Q: What does DFT-r2SCAN give for a substitutional Ga impurity at the Ge site (Ga_Ge) in hexagonal TiIrGe (P-62c) (1 in 12)?
A: The substitutional energy is -0.15 eV.

Q: What does DFT-r2SCAN give for orthorhombic Pb4SeTeS2 (Cmmm) (remark: doubtful)?
A: The reciprocal of the direction-averaged inverse hole effective mass is 0.119 m0.

Q: What does PET-MAD-S 1.6 (machine-learned potential) give for tetragonal CaGa4 (I4/mmm)?
A: The cell volume per atom is 19.9 Å³/atom.

Q: What does HSEsol give for a neutral Cs vacancy (V_Cs) in orthorhombic Cs2AgAs (Cmcm) (32-atom cell)?
A: The computed widest band gap in the vicinity of the Fermi level is 1.371 eV, the net magnetic moment of the simulation cell (spin only) is 1 μB and the maximum local spin moment is 0.110 μB.

Q: What does DFT-r2SCAN give for triclinic LiZnBO3 (P-1)?
A: The lattice parameter along the a axis is 5.060 Å, the length of lattice vector b is 6.005 Å and the c lattice constant is 7.988 Å.

Task: estimate the DFT-HSE06 result for neutral Ga on the Ag site (Ga_Ag) in monoclinic AgZnGaSe3 (Cm) (36-atom cell).
Answer: computed widest band gap in the vicinity of the Fermi level 1.314 eV and computed highest occupied to lowest unoccupied eigenvalue gap 1.314 eV

Q: What does DFT-PBEsol give for tetragonal Sc3RhCo2 (P4/mmm) (remark: without LO-TO splitting)?
A: The top zone-centre optical mode is 307 cm-1.

Task: estimate the PET-OMat-S (machine-learned potential) result for tetragonal Mn3Co5Ni2 (P4/mmm) (remark: not the ground state).
Answer: E_form 0.02 eV/atom